MS1 run on YInI6 (C2), freestanding sheet, 2 layers thick finished: CBM depth below vacuum = 4.51 eV
BEEF-vdW run on Y3Ru2Al9 (Immm), neutral Y vacancy (17-fold site), 42-atom cell finished: density of states within about 0.4 eV of the Fermi energy = 0.481 states/eV per atom
hybrid DFT (HSE06) run on Pd3Au2Al(010) slab (Cmmm), 18.6 Å thick film finished: work function = 4.86 eV
BEEF-vdW run on NdIrSi3 (I4mm) finished: magnetic moment = 0.65 μB per atom
r2SCAN+SOC run on MgYbGa4 (P-6m2), Ca at the Yb position, substituted fraction x = 1/6 (remark: doubtful) finished: density of states within about 0.4 eV of the Fermi energy = 1.183 states/eV per atom
DFT (r2SCAN) run on HfAl3 (hafnium trialuminide) (Fmmm) finished: reflectivity at 589 nm = 51.11 %, real part of the complex refractive index at 589 nm = 4.796, real part of the complex refractive index at 193 nm = 1.175, k (193 nm) = 2.742
MGGAC run on CaFe2SiP(100) slab (I4mm), 7.7 Å thick film finished: magnetic moment = 0.89 μB per atom
PBEsol+D3 run on CuPS(010) slab (Pnma), 8.8 Å thick film finished: work function = 5.04 eV
SCAN+rVV10 run on Pb2OF2(100) slab (P42/nmc), 16.3 Å thick film finished: ionization potential (IP) = 6.65 eV
PBEsol+DMFT run on Co2Ni3 (R-3m), (0001) surface, 10.0 Å film finished: calculated band gap = 0.00 eV
hybrid DFT (HSE06) run on Cr2Ag2SbS6(010) slab (C2/m), 5.4 Å thick film finished: largest atomic spin magnetic moment = 2.843 μB
TASK run on KIrSe2(11-20) slab (R-3m), 11.6 Å thick film finished: ionization potential (IP) = 3.30 eV
DFT (r2SCAN) run on Mo5Ag (P2/m) finished: ΔHf = 0.25 eV/atom
DFT-PBEsol run on WRhPtNi (I-4m2), (100) surface, 7.6 Å film finished: calculated band gap = 0.00 eV
GFN1-xTB (tight binding) run on SnGe11 (Pm) finished: density of states within about 0.4 eV of the Fermi energy = 0.081 states/eV per atom
hybrid DFT (HSE06) run on Nb3Cu (Pm-3n) finished: volume per atom = 16.5 Å³/atom
r2SCAN+SOC run on Ta5Nb2(101) slab (I4/mmm), 9.7 Å thick film finished: work function = 3.71 eV
GAM run on Ag2Cu3(101) slab (P4/nmm), 11.3 Å thick film finished: work function = 4.10 eV
DFT (r2SCAN) run on CrB-type YGe(100) slab (Cmcm), 10.6 Å thick film finished: density of states within about 0.2 eV of the Fermi energy = 0.651 states/eV per atom
EAM (force field) run on Ti4MoCo3(110) slab (P4/mmm), 6.4 Å thick film finished: γ_surf = 1.72 J m-2
SCAN+rVV10 run on BaAuBiSe3(010) slab (P21/m), 8.5 Å thick film (remark: doubtful: the cells may differ in a second way, such as a distortion that only some of them made, so their differences needn't come from the stated change) finished: CBM depth below vacuum = 4.42 eV
r2SCAN+rVV10 run on Sc4Pd2Ag (R-3m), (0001) surface, 22.2 Å film finished: work function = 2.82 eV
SCAN+rVV10 run on Sr5Ge2Sb (Fmmm) finished: density of states within about 0.4 eV of the Fermi energy = 0.288 states/eV per atom
r2SCAN+rVV10 run on YCoSi (P4/nmm) finished: volume per atom = 17.3 Å³/atom
PET-OMat-S (machine-learned potential) run on cubic Laves phase PuIr2, neutral Pu vacancy defect, Pu-rich case, periodic cell with 24 atoms finished: formation enthalpy = 3.67 eV
DFT-PBEsol run on Ti3Pt3Ge2Si (Imm2), (100) surface, 6.2 Å film finished: work function = 4.31 eV
mBEEF run on TaMo3Se7Te (Cm), neutral Mo vacancy defect (next to 5 Se and 1 Te), 24-site supercell, all Δμ = 0 relative to the elemental phases (remark: doubtful: it includes the strain energy of another functional's geometry) finished: formation enthalpy = 4.32 eV
r2SCAN+rVV10 run on YScZnIn (F-43m), (110) surface, 5.0 Å film finished: density of states within about 0.2 eV of the Fermi energy = 1.257 states/eV per atom
DFT-PBEsol run on MgSc14Hf (P4/mmm), neutral Sc vacancy defect (site 4 of 5), 32-site supercell finished: density of states within about 0.4 eV of the Fermi energy = 1.707 states/eV per atom
DFT (r2SCAN) run on Sc4IrAl3 (Pmmm), neutral Sc vacancy (next to 6 Al, 2 Ir and 6 Sc), 32-atom cell finished: density of states within about 0.4 eV of the Fermi energy = 0.427 states/eV per atom
DFT (r2SCAN) run on NiSi (nickel monosilicide) (Pmmn), Al at the Si position, 25% Al substitution finished: density of states within about 0.4 eV of the Fermi energy = 0.205 states/eV per atom
hybrid DFT (HSE06) run on Mn3Ga, film, in (10-10) orientation,, thickness t ≈ 9 Å (remark: not the ground state) finished: calculated band gap = 0.00 eV